DFT results

r2SCAN shifted to the HSE06 gap predicts that Cm<sub>6</sub>TeO<sub>12</sub> (space group R-3) has a n(0) of 2.08, a high-frequency dielectric constant of 4.32, a 589 nm refractive index of 2.13, a static electronic birefringence of 0.004, a birefringence at 589 nm of 0.005 and an Abbe value of 30.